Task: estimate the r2SCAN result for a Zn atom (neighbours O at 1.92, 2.08, 2.11, 2.12 and 2.17 Å; nearest metal Ga at 2.90 Å; 2.27 Å from the defect) at interstitial H (charge +1; as a hydroxyl; nearest metals Zn at 2.3 Å, Zn at 2.4 Å, In at 2.5 Å, Ga at 2.7 Å and Ga at 3.4 Å) in amorphous InGaZnO4 of low density (5.53 g/cm³) (remark: not checked against measurements; a learned potential made the glass; without the cell's charged background, about 0.2 eV higher per unit of positive charge; with the core hole its sign may differ).
Answer: initial-state Zn 1s binding-energy shift (relative to its element's mean in the defect-free film) 0.07 eV and initial-state Zn 1s binding-energy shift (relative to the same atom without the defect) 0.43 eV